{"compound": "sodium (111) surface", "space_group": "Im-3m, no. 229", "system": "14.5 Å thick film", "method": "hybrid DFT (HSE06)", "remark": "doubtful", "density of states within about 0.2 eV of the Fermi level [states/eV per atom]": 0.590}
{"compound": "MgRh2Si", "space_group": "Fm-3m", "system": "(110) surface, 10.5 Å film", "method": "DFT-PBEsol", "remark": "doubtful", "density of states within about 0.2 eV of the Fermi level [states/eV per atom]": 0.365}
{"compound": "GeN2SiV4 (11-20) surface", "space_group": "P-6m2, no. 187", "system": "7.3 Å thick film", "method": "vdW-DF3-opt2", "density of states within about 0.2 eV of the Fermi level [states/eV per atom]": 0.864}
{"compound": "MgZr", "system": "(001) film, t_film ≈ 10 Å, surface ∥ parent {100}_cubic, outermost Mg → Zn", "method": "DFT (r2SCAN)", "density of states within about 0.2 eV of the Fermi level [states/eV per atom]": 1.038}
{"compound": "MoIr2Al", "space_group": "P4/mmm", "system": "(110) surface, 8.0 Å film", "method": "r2SCAN+SOC", "density of states within about 0.2 eV of the Fermi level [states/eV per atom]": 0.655}
{"compound": "Au2Cu5Pd4 (100) surface", "space_group": "C2/m, no. 12", "system": "19.2 Å thick film", "method": "OFR2", "remark": "doubtful", "density of states within about 0.2 eV of the Fermi level [states/eV per atom]": 0.342}
{"compound": "HfB", "space_group": "Cmcm", "method": "optB88-vdW", "density of states within about 0.2 eV of the Fermi level [states/eV per atom]": 0.523, "mean Fermi velocity [10⁵ m/s]": 4.267}
{"compound": "Ag2InSSe2 (010) surface", "space_group": "Cc, no. 9", "system": "12.5 Å thick film", "method": "hybrid DFT (HSE06)", "density of states within about 0.2 eV of the Fermi level [states/eV per atom]": 0.469}
{"compound": "Pd4ScSn2Y (11-20) surface", "space_group": "R-3m, no. 166", "system": "6.9 Å thick film", "method": "OFR2", "density of states within about 0.2 eV of the Fermi level [states/eV per atom]": 0.464}
{"compound": "Ge2MoSi4W2", "space_group": "I4mm, no. 107", "method": "DFT (r2SCAN)", "density of states within about 0.2 eV of the Fermi level [states/eV per atom]": 0.087}
{"compound": "Al3NbRh2 (110) surface", "space_group": "P4/mmm, no. 123", "system": "6.2 Å thick film", "method": "hybrid DFT (HSE06)", "density of states within about 0.2 eV of the Fermi level [states/eV per atom]": 0.490}
{"compound": "Bi3InTe4 (100) surface", "space_group": "I4/mmm, no. 139", "system": "6.4 Å thick film", "method": "HSE03", "remark": "doubtful", "density of states within about 0.2 eV of the Fermi level [states/eV per atom]": 0.672}
{"compound": "Mg4IrCu", "space_group": "P4/mmm", "method": "r2SCAN-L", "density of states within about 0.2 eV of the Fermi level [states/eV per atom]": 0.305}
{"compound": "CsCl-type CaPd (110) surface", "system": "7.4 Å thick film", "method": "r2SCAN+D3(BJ)-ATM", "remark": "doubtful", "density of states within about 0.2 eV of the Fermi level [states/eV per atom]": 0.342}
{"compound": "Ni8SbSn2 (001) surface", "space_group": "Immm, no. 71", "system": "16.4 Å thick film", "method": "rev-vdW-DF2", "density of states within about 0.2 eV of the Fermi level [states/eV per atom]": 0.738}
{"compound": "Ca3InO (11-20) surface", "space_group": "P63/mmc, no. 194", "system": "6.8 Å thick film", "method": "DFT (r2SCAN)", "density of states within about 0.2 eV of the Fermi level [states/eV per atom]": 0.564}
{"compound": "CrMo", "system": "(010) film, t_film ≈ 11 Å, surface ∥ parent {110}_cubic, outermost Cr → Ta", "method": "DFT-PBEsol", "density of states within about 0.2 eV of the Fermi level [states/eV per atom]": 0.859}
{"compound": "La2PdRh2", "space_group": "P4/mbm, no. 127", "method": "hybrid DFT (HSE06)", "density of states within about 0.2 eV of the Fermi level [states/eV per atom]": 0.308}
{"compound": "Mg2Ni3P (10-10) surface", "space_group": "P63/mmc, no. 194", "system": "4.2 Å thick film", "method": "DFT (r2SCAN)", "density of states within about 0.2 eV of the Fermi level [states/eV per atom]": 0.683}
{"compound": "Al5Cu4Ni (101) surface", "space_group": "P4/mmm, no. 123", "system": "11.6 Å thick film", "method": "mBEEF", "density of states within about 0.2 eV of the Fermi level [states/eV per atom]": 0.296}
{"compound": "AuPd3Sn6", "space_group": "R-3m, no. 166", "method": "DFT-PBEsol", "density of states within about 0.2 eV of the Fermi level [states/eV per atom]": 0.340}
{"compound": "CaMgSc2Zn4 (10-10) surface", "space_group": "R-3m, no. 166", "system": "6.8 Å thick film", "method": "r2SCAN+rVV10", "density of states within about 0.2 eV of the Fermi level [states/eV per atom]": 0.610}
{"compound": "NiPdSnZr (110) surface", "space_group": "F-43m, no. 216", "system": "4.5 Å thick film", "method": "DFT-PBEsol", "density of states within about 0.2 eV of the Fermi level [states/eV per atom]": 0.867}
{"compound": "AuPd4Sn", "space_group": "C2/m, no. 12", "method": "DFT-PBEsol", "density of states within about 0.2 eV of the Fermi level [states/eV per atom]": 0.425}